DFT (r2SCAN) gives A15 W a mean W Bader volume of 16.1 Å³.
DFT (r2SCAN) gives LiTbP4O12 in C2/c an effective electron mass at 13° to the a* axis of 0.52 m_e, an electron effective mass along b of 0.53 m_e and an electron mass 13° off the c-axis of 0.57 m_e.
DFT (r2SCAN) gives Ba3Ag3Zn8 in Immm an interband part of Im ε(ω) at a photon energy of 0.5 eV of 68, an interband part of Im ε(ω) at a photon energy of 0.75 eV of 36, an interband part of Im ε(ω) at a photon energy of 1 eV of 26, an interband part of Im ε(ω) at a photon energy of 1.25 eV of 24, an interband part of Im ε(ω) at a photon energy of 1.5 eV of 20 and an interband part of Im ε(ω) at a photon energy of 2 eV of 14.
DFT (r2SCAN) gives Co2SnP in Pmmn a density of states at the Fermi level of 0.42 per eV per atom.
r2SCAN+rVV10 predicts that SrAl2Se2S2 in Cccm has an electron density-of-states effective mass of 0.99 m_e, an effective density of states for electrons at T = 300 K of 2.5e+19 cm^-3, an energy difference between the first and second conduction bands of 0.09 eV, a hole eff. mass of 0.87 m_e, a m*_DOS,h of 1.9 m_e and an effective density of states at the valence band edge at 300 K of 6.5e+19 cm^-3.
DFT (r2SCAN) predicts that SrLaAu2 in P4/mmm has a mean atomic volume of 26.9 Å³ per atom.
DFT (r2SCAN) predicts that ordered Li3As0.5P0.5 in P-6m2 has a hull distance of 3 meV atom⁻¹, an atomization energy per atom of 2.77 eV per atom and a ρ of 2.00 g cm⁻³.
r2SCAN+U+rVV10 predicts that CuAl2(SeO3)4 in P21/c has a hull distance of 5 meV atom⁻¹ and a ρ of 4.20 g cm⁻³.
DFT (r2SCAN) predicts that FeGe2 in Fm-3m has a reflectivity at 450 nm of 50 %, a reflectivity at 550 nm of 57 %, a reflectivity at 633 nm of 58 % and a reflectivity at 650 nm of 58 %.
DFT (r2SCAN) gives Cu3PSe4 in I-42m a B/G of 2.39, a longitudinal elastic wave velocity (v_l) of 4.54 km/s, a v_t of 2.35 km/s, a Debye sound velocity v_D of 2.63 km/s, a Debye temperature of 287 K and an amorphous limit of the lattice thermal conductivity of 0.69 W m-1 K-1.
DFT (r2SCAN) predicts that potassium Kurrol's salt (KPO3) in P21/c has an average Bader charge of K of 0.90 e, an average Bader charge of P of 3.84 e and an average Bader charge of O of -1.58 e.
DFT (r2SCAN) predicts that SrLaCu2AmO6 in I4mm has a net magnetic moment μ of 0.00 μB per atom.
DFT (r2SCAN) predicts that Rb2CuZnF6 in I4/mmm has a m_h* (ab plane) of 5.2 m_e and a c-axis hole mass m_h,c of 1.4 m_e.
DFT (r2SCAN) gives Sc8PSe3S4 in R-3m a closest Sc–S contact distance of 2.57 angstrom, a closest Sc–P contact distance of 2.60 angstrom and a closest Sc–Se contact distance of 2.75 angstrom.
r2SCAN+rVV10 gives C14H15N3 in P-1 a heat of formation of 0.02 eV per atom.
r2SCAN+rVV10 predicts that Y2InSe in Cmcm has an elastic stiffness C44 of 32.4 GPa, an elastic stiffness C55 of 76.9 GPa and an elastic stiffness C66 of 34.2 GPa.
r2SCAN+rVV10 predicts that Fr2ThBr6 in Fm-3m has a closest Th–Br contact distance of 2.83 angstrom and a closest Fr–Br contact distance of 3.96 angstrom.
r2SCAN with spin–orbit coupling predicts that K3Cr(O2)4 in I-42m has a local orbital moment on Cr for spin quantisation along the c axis of -0.022 μ_B and a m_L(Cr) with spins along the a direction of -0.008 μ_B.
r2SCAN+U+rVV10 predicts that NaV5Br12 in P1 has an effective mass of holes within the layers of 11 m_e, a m*_DOS,h of 9.0 m_e, an effective density of states at the valence band edge at 300 K of 6.8e+20 cm^-3, an energy offset ΔE to the next same-spin valence band of 0.01 eV and a separation of the valence-band edges of the two spin channels of 0.25 eV.
DFT (r2SCAN) predicts that CoIrPt in I4mm has a number of electrons in occupied 3d states per Co atom of 7.6, an occupied Co 3d band center relative to the Fermi level of -2.76 eV, a number of electrons in occupied 5d states per Ir atom of 8.0, an occupied Ir 5d band center relative to the Fermi level of -3.40 eV, a number of electrons in occupied 5d states per Pt atom of 8.9 and an occupied Pt 5d band center relative to the Fermi level of -3.94 eV.
r2SCAN+rVV10 gives Co2VTe3 in P21/m a number of electrons in occupied 5p states per Te atom of 4.3 and an occupied Te 5p band center relative to the Fermi level of -3.57 eV.
r2SCAN+rVV10 predicts that RbTl2ZrI8 in P-1 has a mean atomic volume of 40.0 Å³ per atom.
r2SCAN+U gives MnIn2SbO8 in Cmmm a manganese 3d density of states at the Fermi energy per eV per manganese atom of 0.12, an indium 5s density of states at the Fermi energy per eV per indium atom of 0.00, an indium 5p density of states at the Fermi energy per eV per indium atom of 0.006, an antimony 5s density of states at the Fermi energy per eV per antimony atom of 0.001, an antimony 5p density of states at the Fermi energy per eV per antimony atom of 0.003 and an oxygen 2p density of states at the Fermi energy per eV per oxygen atom of 0.24.
DFT (r2SCAN) gives CaAg4Au4 in I4/mmm a density of states at the Fermi level of 0.31 per eV per atom.